Computed values

Formula; Case; Method; Remark; Peak position of the electron-impact ionization cross section [eV]
gaseous SbMe2(SMe); name: (methanethiolato)dimethylantimony; binary-encounter-Bethe (BEB) theory on G0W0 levels//ωB97X-D3(BJ); not checked against measurements; 62
gaseous SnH2(CF3); name: dihydrido(trifluoromethyl)tin; binary-encounter-Bethe (BEB) theory on G0W0 levels//ωB97X-D3(BJ); not checked against measurements; 86
gaseous CdBr2; name: cadmium dibromide; binary-encounter-Bethe (BEB) theory on G0W0 levels//ωB97X-D3(BJ); not checked against measurements; 65
gaseous SiH(NHMe); name: hydrido(methylamido)silicon; binary-encounter-Bethe (BEB) theory on G0W0 levels//ωB97X-D3(BJ); not checked against measurements; 64
gaseous TeCl(OiPr); name: chloro(isopropoxo)tellurium; binary-encounter-Bethe (BEB) theory on G0W0 levels//ωB97X-D3(BJ); not checked against measurements; 70
gaseous SbMe2(OSiMe3); name: dimethyl(trimethylsiloxo)antimony; binary-encounter-Bethe (BEB) theory on G0W0 levels//ωB97X-D3(BJ); not checked against measurements; 69
gaseous AlCl2(NHMe); name: dichloro(methylamido)aluminium; binary-encounter-Bethe (BEB) theory on G0W0 levels//ωB97X-D3(BJ); not checked against measurements; 70
gaseous ZnHF; name: fluorohydridozinc; binary-encounter-Bethe (BEB) theory on G0W0 levels//ωB97X-D3(BJ); not checked against measurements; 112
gaseous TeO; name: tellurium monoxide; binary-encounter-Bethe (BEB) theory on G0W0 levels//ωB97X-D3(BJ); not checked against measurements; 68
gaseous BCl(OMe); name: chloro(methoxo)boron; binary-encounter-Bethe (BEB) theory on G0W0 levels//ωB97X-D3(BJ); not checked against measurements; 76
gaseous iPrNH2; name: isopropylamine; binary-encounter-Bethe (BEB) theory on G0W0 levels//ωB97X-D3(BJ); not checked against measurements; 74
gaseous GaF3; name: gallium trifluoride; binary-encounter-Bethe (BEB) theory on G0W0 levels//ωB97X-D3(BJ); not checked against measurements; 122